Task: estimate the r2SCAN+rVV10 result for a surface O atom (bonded to 2 Ga, and to W of the adsorbate; 0.2 Å below the adsorbate-free surface's top heavy atom) beside reacted WF6 (split into F5W (on Ga and O) and F (on Ga)) on pristine β-Ga₂O₃(010) (surface concentration Γ = 0.73 nm⁻²) (remark: the surface is metastable, as it has a lower form; other products may be lower).
Answer: d_min(O–Ga) 1.89 Å, maximum O–Ga bond length 1.90 Å and O–W(ads) bond length 1.97 Å